Computed values

ordered CuSe$_{0.5}$S$_{0.5}$ (space group No. 115)
functional: r²SCAN
cell volume per atom: 19 Å³ per atom

Cs$_2$Nb$_3$O$_5$F$_7$ (space group No. 15)
functional: r²SCAN
cell volume per atom: 18 Å³ per atom

Nb$_{15}$Rh (space group No. 221)
functional: r²SCAN
cell volume per atom: 18 Å³ per atom

TaFe$_4$Pd (space group No. 216)
functional: r²SCAN
cell volume per atom: 13 Å³ per atom

Pt3Ge4 (space group R-3m)
functional: r²SCAN
cell volume per atom: 18 Å³ per atom

CaCuMg$_6$O$_8$ (space group No. 123)
functional: r²SCAN
cell volume per atom: 10 Å³ per atom

Ba$_3$Sc$_2$UO$_9$ (space group No. 164)
functional: r²SCAN
cell volume per atom: 15 Å³ per atom

Sc$_2$Cu$_6$Al$_5$ (space group No. 200)
functional: r²SCAN
cell volume per atom: 14 Å³ per atom

Cs$_2$SnI$_5$Cl (space group No. 107)
functional: r²SCAN+rVV10
cell volume per atom: 42 Å³ per atom

CuPdAsSe$_2$ (space group No. 36)
functional: r²SCAN
cell volume per atom: 20 Å³ per atom

Mn$_3$Ga$_2$Cl$_8$ (space group No. 12)
functional: r²SCAN+U+rVV10
cell volume per atom: 26 Å³ per atom

ScMn6As4 (space group P-6m2)
functional: r²SCAN
cell volume per atom: 16 Å³ per atom